Calculated properties

| formula | symmetry | case | functional | remark | result |
|---|---|---|---|---|---|
| gas-phase reaction Pt(CH2CHCH2)2 + CH3OH → Pt(CH2CHCH2)(CH3O) + CH3CHCH2 | - | - | ωB97M-V//ωB97X-D3(BJ) | - | quantum tunnelling correction factor at 100 °C from the Eckart model for the highest transition state 1; quantum tunnelling correction factor at 200 °C from the Eckart model for the highest transition state 1; quantum tunnelling correction factor at 300 °C from the Eckart model for the highest transition state 1; quantum tunnelling correction factor at 400 °C from the Eckart model for the highest transition state 1 |
| free-standing HfO2 slab (parent phase: monoclinic P21/c, orientation: (110), cation layers: 8) | - | with 1 × (O replaced by NH) on each face per 38 Å² cell | r²SCAN+rVV10 | not checked against measurements; sensitive to the arrangement of H; the k-mesh can miss a band edge | EA (bulk band edge, mean of both faces) 1.35 eV |
| amorphous Ga-Zn oxide (Ga:Zn = 5:1) | - | H atom (no metal; nearest O at 2.75 and 2.83 Å; H at 0.746 Å) at an O vacancy holding two H (charge +1; as H2; the missing O was bonded to 3 Ga; nearest metals Ga at 1.7 Å, Ga at 2.6 Å, Ga at 2.8 Å, Ga at 2.9 Å and Ga at 3.4 Å) | r²SCAN | a learned potential made the glass; this form is never the stable one in HSE06 | spin-up minus spin-down s-electron count in the atomic PAW sphere 0.001 electrons |
| gaseous CF3CH2OCF2CHF2 | - | name: 1,1,2,2-tetrafluoroethyl 2,2,2-trifluoroethyl ether | B2GP-PLYP-D3(BJ)//ωB97X-D3(BJ) | - | VIE 12.68 eV; adiabatic ionization energy 11.14 eV |
| Al(CH3)2Cl/TaC(100) (clean surface) | - | coverage 0.78 per nm², intact | r²SCAN+rVV10 | - | deformation energy of the surface 0.30 eV; adsorbate strain energy (distortion/interaction analysis) 1.00 eV; interaction energy of the deformed adsorbate and surface -3.73 eV; E_c^nl contribution to E_ads -0.52 eV |
| interstitial H in amorphous In-Ga-Zn oxide (In:Ga:Zn = 1:4:1) | - | 174-atom sample no. 7, Fermi level at the conduction band minimum, against ½H2 | HSE06 | a learned potential made the glass; not checked against measurements | min. E_f over sites (charge state +1) -0.66 eV; energy of formation at the most favourable site (charge -1, only the hydride included at -1) 0.10 eV |
| 3C-SiC | F-43m | C on Si's site next to interstitial H, in its lowest form at each charge | HSE06 | not checked against measurements | defect relaxation volume for q = 0 -3.2 Å³; dE_f/dε for biaxial strain in the (001) plane, tension positive, q = 0 61 meV/%; strain sensitivity of the defect formation energy under [110] uniaxial tensile stress, signed minimum over orientations (q = 0) -53 meV/%; dE_f/dε for uniaxial stress ∥ [110] (ε > 0 in tension, q = 0, max. over orientations) 117 meV/% |
| a-InGaZnO (In:Ga:Zn = 3:1:2) | - | O atom (neighbours Zn at 1.95 Å (which has 4 O), Zn at 2.00 Å (5 O), In at 2.08 Å (5 O), Zn at 2.39 Å (5 O)), defect-free, quenched sample 1, 1 eV broadening, energy scale calibrated to ZnO's measured peak | r²SCAN with half a core hole | such values missed their lab check; a learned potential made the glass | onset energy of the oxygen K-edge NEXAFS spectrum at the 0.25 Mb level 531.06 eV; absorption-weighted mean photon energy ⟨E⟩ at the O K edge from 528 to 548 eV 538.65 eV; O K-edge XAS peak position (1st of 3 peaks) 535.3 eV; E_peak (O K-edge XAS, 2nd of 3 peaks) 537.4 eV; position of the 3rd of 3 oxygen K-edge X-ray absorption peaks 541.3 eV |
| NH2N(a) → NH2(a) + N(a) on the Cu(111) facet | - | - | r²SCAN+rVV10//rev-vdW-DF2 | not checked against measurements | reaction energy relative to isolated adsorbed species, without coadsorbate interactions -0.23 eV |
| added Ir atom in a-Hf41Si11N48 | - | relaxed from the largest voids, mean over sites | r²SCAN | not checked against measurements; a learned potential made the glass | insertion energy relative to bulk Ir -0.76 eV |
| InGaZnO4 (amorphous, quench rate = 270 K/ps) | - | O atom (bonded to 1 Ga and 3 Zn; 2.86 Å from the defect) at an O vacancy holding two H (charge 0; as two H on metals; the missing O was bonded to 3 Zn; nearest metals Zn at 1.6 Å, Zn at 2.1 Å, Zn at 2.3 Å, Zn at 3.1 Å and In at 3.7 Å) | HSE06 on r²SCAN geometries | such values missed their lab check; a learned potential made the glass | ¹⁷O NMR quadrupolar coupling parameter C_Q -3.25 MHz |
| Mo(110) (clean surface) | - | surface Mo atom (bonded to 10 Mo, and to O and C of the adsorbate; level with the adsorbate-free surface's top heavy atom; one of 4 alike) beside the adsorbed product of the step Ru(dmbd)(CO)3 → Ru(dmbd)(CO)2* + CO* (dmbd = 2,3-dimethylbutadiene), coverage 0.89 per nm² | RPBE ΔSCF on r²SCAN+rVV10 geometries | its lab check passed, but had no case like this; the product may have lower forms | BE(Mo 3d5/2) relative to the Fermi edge with single-line experimental calibration 227.87 eV; binding energy offset of the molybdenum 3d5/2 photoemission peak from the substrate's own peak -0.03 eV |
| CO* → C* + O* on Ru(0001) | - | - | optB88-vdW//rev-vdW-DF2 | not checked against measurements | reaction energy relative to isolated adsorbed species, without coadsorbate interactions -0.18 eV |
| β-Si3N4(0001) with 6.0 OH and 6.0 NH per nm², carrying the product of Ru(dmbd)(CO)3 → Ru(dmbd)(CO)2* + CO | - | reaction Ru(dmbd)(CO)2* + H2 → RuH(CO)2(dmbd·H)*, 1.50 nm² cell | ωB97M-V//r²SCAN+rVV10 | not checked against measurements; a lower path may exist; the saddle may be that of another motion; the slab has a lower form | transition-state energy relative to the adsorbed state 0.88 eV; transition-state energy referenced to the reactants at infinite separation 0.79 eV |
| 2H-MoS2 | - | N_S, 2H polytype, at the measured lattice, charge -1, atom: S with 3 Mo at 2.41 Å and 1 N at 2.74 Å, 2.7 Å from the defect | r²SCAN | - | QTAIM atomic charge of S in the ground state -0.62 e; S Bader charge variation ΔQ with respect to the perfect lattice 0.01 e |
| ZnTe | F-43m | slip by 1/2[1-10] on (111), in the shuffle set, under 2% compressive biaxial strain in the plane | HSE06 on r²SCAN geometries | not checked against measurements | unstable stacking energy, atoms relaxed laterally as well as along the fault normal 646 mJ/m² |
| amorphous In-Ga oxide (In:Ga = 1:2) | - | Ga atom (bonded to 4 O; to 5 O without the defect; 2.17 Å from the defect) at an O vacancy holding two H (charge +2; as one H on metal and a hydroxyl; the missing O was bonded to 4 Ga; nearest metals Ga at 1.8 Å, Ga at 2.0 Å, Ga at 2.2 Å, Ga at 2.2 Å and Ga at 3.3 Å) | r²SCAN | such values missed their lab check; a learned potential made the glass | quadrupole interaction constant C_Q of the ⁷¹Ga nucleus 15.7 MHz; quadrupolar asymmetry parameter η_Q 0.30 |
| freestanding (111)-oriented Hf0.5Zr0.5O2 thin film 2 cation layers thick, cut from the ferroelectric orthorhombic Pca2_1 phase | - | polar axis c, Hf and Zr in alternate planes, with 1 × (F⁻ added on the positive face and O replaced by F on the negative face) per 45 Å² cell | r²SCAN+rVV10 | not checked against measurements; the k-mesh can miss a band edge | ionization energy at the positive polar face 7.57 eV; ionization energy of the negative polar surface 7.03 eV; electron affinity (positive polarization face) 3.32 eV; EA (negative polar face) 2.79 eV; computed band-gap energy (counting any surface states) 4.2 eV |
| anatase cell of 8 TiO2 units in which aluminum replaces 2 of the titanium atoms and 1 oxygen atom is missing | - | lowest arrangement found, (101) film at -2% biaxial strain, space group P-1, the ideal anatase cell's axes, single domain at 0 K and fixed strain | r²SCAN+rVV10 with PBEsol's Born charges and ε∞ | this method missed its lab check; the anatase cell is partly reconstructed; functionals give different space groups; for one orientation of the dopants | effective dielectric constant perpendicular to the film plane over a ±1 MV/cm field range 16.7; induced out-of-plane polarisation at a field of 1 MV/cm 1.39 μC/cm2; out-of-plane energy storage density at 1 MV/cm 0.70 J/cm³ |
| an O dangling bond (backed by two Al) with added H near the interface of amorphous Al2O3 on monolayer MoS2 | - | 0.9 Å into the amorphous Al2O3 from interface 2 | HISS | one site in one model; a lower structure may be missing; not checked against measurements | passivation reaction energy (negative if exothermic) exchanging atoms with H2 molecules (Fermi level at mid-gap of monolayer MoS2) -1.58 eV |
| the gas-phase dissociative electron attachment e⁻ + SiH3(NSi2H6) → SiH2(NSi2H6) + H⁻ | - | - | B2GP-PLYP-D3(BJ)//ωB97X-D3(BJ) | not checked against measurements | reaction threshold energy from thermochemistry at 0 K 3.28 eV |
| anatase polymorph of TiO2 | - | (100) film at -3% biaxial strain, space group Imma, the ideal anatase cell's axes | PBEsol on r²SCAN+rVV10 geometries | not checked against measurements; its symmetry isn't settled | average Born effective charge of Ti along the a axis 6.19 e; average Born effective charge of Ti along the b axis 6.92 e; average c-axis Born charge of titanium 5.62 e; average Born effective charge of O along the a axis -3.09 e; average Born effective charge of O along the b axis -3.46 e; average c-axis Born charge of oxygen -2.81 e |
| the reaction CH3CH(CH3)CH3* → CH3C(CH3)CH3* + H* on Mo/N-terminated β-Mo2N(001) | - | - | harmonic transition-state theory on RPBE//rev-vdW-DF2 | - | log10 of the reverse rate constant in s⁻¹ at 300 °C, per site at unit coverages 6.3; log10 of the reaction probability per gas-surface collision at 300 °C -15.6 |
| Nb3B3C | Cmcm | r2SCAN structure, axes c < a < b | HSE06 | - | specific Sharvin conductance, (111) plane 0.509 ×10¹⁵ S/m² |